Calculated properties

rev-vdW-DF2 gives solid Mg(C5Me5)(C2H12B2N)(thf) (C2H12B2N has SMILES [BH3-][N+]([BH3-])(C)C) (molecular crystal, space group P21/c, 4 formula units per primitive cell) (remark: this method missed its lab check on differences between like compounds) a zero-point energy change on sublimation of -4.1 kJ mol⁻¹.
HSE06 predicts that the complex formed by interstitial fluorine and a substitutional gold impurity (Fᵢ–Au_Si) in Si (in its lowest form at each charge) has a lowest principal value of the force dipole tensor at defect charge q = -1, Fermi level at the top of the valence band (positive when it dilates the crystal) of -0.1 eV, a middle eigenvalue of the elastic dipole tensor, charge state -1, E_F at the valence band maximum (positive for lattice expansion) of 11.7 eV and a P_1 in the -1 charge state for E_F = E_v (elastic dipole principal values ordered P_1 ≥ P_2 ≥ P_3, positive for dilatation of the crystal) of 17.6 eV.
a mean-field microkinetic model on rev-vdW-DF2 (worse than guessing on published processes) predicts that atomic layer deposition (thermal) of cobalt on Co(0001) from Co(tmeda)Cl₂ and then HCHO (doses: 10 Pa for 2 s then 100 Pa for 10 s, with 5 s purges, tmeda: tetramethylethylenediamine) (remark: this model missed its lab check; may miss an oxide, with no Hubbard U; the model has no sink for the precursor's carbon, so any that stays limits growth; saturation is unsure, as dense layers rebuild the surface; no growth of Co, with solid C favoured; that may be false, as this functional puts deposition too far uphill) has a net Co gain per ALD cycle at a substrate temperature of 100 °C of 0.00 atoms/nm², a net Co gain per ALD cycle at a substrate temperature of 200 °C of 0.00 atoms/nm² and a net Co gain per ALD cycle at a substrate temperature of 300 °C of 0.038 atoms/nm².
ωB97M-V/SMD//B3LYP-D4 predicts that the aqueous cleavage of the Si-O bond of Si(OH)2-O in the ring Si(OH)2O(SiH2O)4 (a cluster model of SiO2) by HF with HCl (3 further explicit waters, etchant at 1 mol/L, its parts already together, an alternative to the lowest path found, associative path) (remark: this method missed its lab check) has an activation free energy at 25 °C (largest rise from the reactants or any earlier minimum) of 58.3 kJ mol⁻¹.
HISS + transition-state theory with a kT/h prefactor gives a near-interface Si-O bond (regular, non-defective) in SiO₂ on polar-face Al₀.₂₅Ga₀.₇₅N (1.6 Å into the amorphous SiO2 from interface 1, the metal face, (0001), of Al0.25Ga0.75N against SiO2, total charge 0, reaction: Si-O + H2O → Si-OH + H-O) (remark: one path at one site in one model; the molecule starts bonded to another atom; may include a change elsewhere in the stack; not checked against measurements) a log10(k_f/s⁻¹) with zero-point energy correction at 125 °C of -12.4 and a log10(k_f/s⁻¹) with zero-point energy correction at 400 °C of -1.8.
RPBE//r2SCAN+rVV10 gives the etch step (*Si)GeH3 + *Ge-H → *Si + *Ge + GeH4(g) (GeH4 leaving, with a neighbour's H; once the site has reacted with 2 H2) on dimerized Si₀.₅Ge₀.₅(100)-(2×1) with all dimer atoms singly capped by hydrogen (at the Ge that starts bonded to H at 1.53, H at 1.53, H at 1.54 and Si at 2.40 Å, whose 2.40 Å bond breaks, 1.22 nm² cell) (remark: not checked against measurements; may include the relief of strain in an etched pit; one random arrangement of the alloy) a ΔE_rxn to the adsorbed (pre-desorption) products of 0.55 eV.
r2SCAN molecular dynamics predicts that the recoil ejection of Ru from the surface of Ru(0001), with a quarter layer of O in hcp hollows (2×2) (kick along the outward normal to the Ru atom, which has 10 Ru-Ru and 1 Ru-O bonds to the surface and lies 1.14 Å below the highest atom, 1.01 nm² cell at 0 K, one trajectory after a recoil of 9.66 eV) has a height of the Ru atom above its initial position at 127.47 fs of 3.52 Å and a height of the Ru atom above its initial position at 163.47 fs of 4.02 Å.
PBEsol on r2SCAN geometries predicts that Cd in solid solution in IrSi (space group #62) (rich limits set by the pure elements or spontaneous vacancies, ignoring other compounds) (remark: not checked against measurements) has an activation energy for interstitial diffusion at equilibrium under Ir-rich conditions, referenced to the most stable site of 3.74 eV and an activation energy for interstitial diffusion at equilibrium under Si-rich conditions, referenced to the most stable site of 4.78 eV.